DFT results

Crystal; Symmetry; Case; Method; Result
LiMg2; P-62m; -; DFT-PBEsol; "density of states within about 0.2 eV of the Fermi level 0.418 states/eV per atom; energy relative to the P-3m1 structure -12.99 meV/atom"
SnSi5; P21/m; +1% biaxial strain in the (001) plane; DFT (r2SCAN); "lattice constant a 5.681 Å; lattice constant b 4.010 Å; lattice constant c 11.89 Å; density 3.178 g/cm³; mean distance to the nearest neighbour 2.392 Å; shortest distance from Si to its first shell of neighbours 2.345 Å"
Mg7CuO8; P2/m; -; DFT-PBE; net moment 0.1 μB/atom
AgIrCo2; P4/mmm; -; DFT-PBEsol; "density 13.36 g/cm³; mean distance to the nearest neighbour 2.611 Å; lattice constant a 3.820 Å; lattice constant c 3.560 Å; mean distance from the Ag site to its 12 nearest neighbours 2.641 Å"